Calculations on rh-In2O3 with r2SCAN+rVV10 yield a weighted surface energy γ̄ (Wulff shape) of 1.63 J/m², a fractional area of the dominant set of symmetry-equivalent faces on the Wulff polyhedron of 40 %, a Wulff shape flatness of 1.06, an elongation of the equilibrium crystal shape of 1, a sphericity (Wulff construction) of 0.96 and an energy of formation of a 5 nm nanocrystal of -1.731 eV atom⁻¹.
With r²SCAN, we obtain for Fe4NiSb4 (I4/m) a weighted surface energy γ̄ (Wulff shape) of 0.48 J/m², a fractional area of the dominant set of symmetry-equivalent faces on the Wulff polyhedron of 78 %, a Wulff shape flatness of 1, an elongation of the equilibrium crystal shape of 2.77, a sphericity (Wulff construction) of 0.77 and an energy of formation of a 5 nm nanocrystal of 0.151 eV atom⁻¹.
Calculations on LaNiO3 (R-3) with r²SCAN yield a weighted surface energy γ̄ (Wulff shape) of 1.20 J/m², a fractional area of the dominant set of symmetry-equivalent faces on the Wulff polyhedron of 39 %, a Wulff shape flatness of 1, an elongation of the equilibrium crystal shape of 1.19, a sphericity (Wulff construction) of 0.95 and an energy of formation of a 5 nm nanocrystal of -2.330 eV atom⁻¹.
With r2SCAN+rVV10, we obtain for Pb3W2Te7 (P1) a weighted surface energy γ̄ (Wulff shape) of 0.31 J/m², a fractional area of the dominant set of symmetry-equivalent faces on the Wulff polyhedron of 56 %, a Wulff shape flatness of 2.42, an elongation of the equilibrium crystal shape of 1.19 and an energy of formation of a 5 nm nanocrystal of -0.154 eV atom⁻¹.
With r2SCAN+rVV10, we obtain for CsNi9In2Sn5 (P-6m2) a weighted surface energy γ̄ (Wulff shape) of 0.69 J/m², a fractional area of the dominant set of symmetry-equivalent faces on the Wulff polyhedron of 55 %, a Wulff shape flatness of 2.65, an elongation of the equilibrium crystal shape of 1, a sphericity (Wulff construction) of 0.79 and an energy of formation of a 5 nm nanocrystal of -0.044 eV atom⁻¹.
With r²SCAN, we obtain for Ti3CN (P3112) a weighted surface energy γ̄ (Wulff shape) of 2.01 J/m², a Wulff shape flatness of 1.05, an elongation of the equilibrium crystal shape of 1 and an energy of formation of a 5 nm nanocrystal of -1.109 eV atom⁻¹.
Calculations on Sr3SiO5 (P4/ncc) with PBEsol yield a weighted surface energy γ̄ (Wulff shape) of 0.99 J/m², a fractional area of the dominant set of symmetry-equivalent faces on the Wulff polyhedron of 53 %, a Wulff shape flatness of 1, an elongation of the equilibrium crystal shape of 1.19, a sphericity (Wulff construction) of 0.93 and an energy of formation of a 5 nm nanocrystal of -2.923 eV atom⁻¹.
With r²SCAN, we obtain for Ta4Ga2C3 (P63/mmc) a weighted surface energy γ̄ (Wulff shape) of 1.91 J/m², a fractional area of the dominant set of symmetry-equivalent faces on the Wulff polyhedron of 52 %, a Wulff shape flatness of 1.06, an elongation of the equilibrium crystal shape of 1, a sphericity (Wulff construction) of 0.88 and an energy of formation of a 5 nm nanocrystal of -0.374 eV atom⁻¹.
Calculations on KBaInP2 (Pbcm) with r2SCAN+rVV10 yield a weighted surface energy γ̄ (Wulff shape) of 0.47 J/m², a fractional area of the dominant set of symmetry-equivalent faces on the Wulff polyhedron of 43 %, a Wulff shape flatness of 1.55, an elongation of the equilibrium crystal shape of 1.29, a sphericity (Wulff construction) of 0.86 and an energy of formation of a 5 nm nanocrystal of -0.668 eV atom⁻¹.
Calculations on L12 Pt3Sc with r²SCAN yield a weighted surface energy γ̄ (Wulff shape) of 2.11 J/m², a fractional area of the dominant set of symmetry-equivalent faces on the Wulff polyhedron of 44 %, a Wulff shape flatness of 1, an elongation of the equilibrium crystal shape of 1, a sphericity (Wulff construction) of 0.96 and an energy of formation of a 5 nm nanocrystal of -0.860 eV atom⁻¹.
Calculations on Bi3O4Cl (I23) with r²SCAN (remark: with most of the surface rearranged) yield a weighted surface energy γ̄ (Wulff shape) of 0.38 J/m², a Wulff shape flatness of 1, an elongation of the equilibrium crystal shape of 1 and an energy of formation of a 5 nm nanocrystal of -1.244 eV atom⁻¹.
With r²SCAN, we obtain for Bi2O3 (Fd-3m) a weighted surface energy γ̄ (Wulff shape) of 0.14 J/m², a Wulff shape flatness of 1, an elongation of the equilibrium crystal shape of 1 and an energy of formation of a 5 nm nanocrystal of -1.226 eV atom⁻¹.
Calculations on Nb2O5 (I4/m) with r²SCAN yield a weighted surface energy γ̄ (Wulff shape) of 0.47 J/m², a fractional area of the dominant set of symmetry-equivalent faces on the Wulff polyhedron of 48 %, a Wulff shape flatness of 1, an elongation of the equilibrium crystal shape of 2.32, a sphericity (Wulff construction) of 0.84 and an energy of formation of a 5 nm nanocrystal of -2.722 eV atom⁻¹.
With r²SCAN, we obtain for TaO2F (P6/mmm) a weighted surface energy γ̄ (Wulff shape) of 0.48 J/m², a fractional area of the dominant set of symmetry-equivalent faces on the Wulff polyhedron of 83 %, a Wulff shape flatness of 1, an elongation of the equilibrium crystal shape of 3.59, a sphericity (Wulff construction) of 0.77 and an energy of formation of a 5 nm nanocrystal of -3.161 eV atom⁻¹.
With r2SCAN+rVV10, we obtain for Y2Si2O7 (P-1) a weighted surface energy γ̄ (Wulff shape) of 1.17 J/m², a fractional area of the dominant set of symmetry-equivalent faces on the Wulff polyhedron of 24 %, a Wulff shape flatness of 1.32, an elongation of the equilibrium crystal shape of 1.12, a sphericity (Wulff construction) of 0.88 and an energy of formation of a 5 nm nanocrystal of -3.430 eV atom⁻¹.
Calculations on Co3NaGeO8 (R-3m) with r²SCAN yield a weighted surface energy γ̄ (Wulff shape) of 0.64 J/m², a fractional area of the dominant set of symmetry-equivalent faces on the Wulff polyhedron of 52 %, a Wulff shape flatness of 3.29, an elongation of the equilibrium crystal shape of 1, a sphericity (Wulff construction) of 0.74 and an energy of formation of a 5 nm nanocrystal of -1.362 eV atom⁻¹.